Calculated properties

SnGeSi₂O₈ (space group No. 6), -1% biaxial strain in the (001) plane by MACE-MPA-0 (machine-learned potential) -> strain energy E_s 2.292 meV/atom, mean in-plane stress σ_∥ (positive = tensile) -3.865 GPa
cobalt(II) tantalate (space group No. 136), +1.5% uniaxial strain along [100], other dimensions held by MACE-MPA-0 (machine-learned potential) -> strain energy E_s 1.902 meV/atom, σ_uniaxial (tensile > 0) 3.410 GPa
ZrTa₂C₃ (space group No. 164), +3.6% biaxial strain in the (0001) plane, other dimensions held by PET-OMat-S (machine-learned potential) -> strain energy E_s 57.65 meV/atom, mean in-plane stress σ_∥ (positive = tensile) 20.29 GPa
Hf₂CoNi₃Si₄ (space group No. 21), -1.5% biaxial strain in the (001) plane by SevenNet-0 (machine-learned potential) -> strain energy E_s 4.475 meV/atom, mean in-plane stress σ_∥ (positive = tensile) -3.495 GPa